Simulation summary

SrAg$_2$SiTe$_4$ (I222, no. 23), indium replacing silicon (InSi), 1 out of 4; DFT-HSE06 (remark: doubtful: it includes the strain energy of another functional's geometry); substitution energy -0.3 eV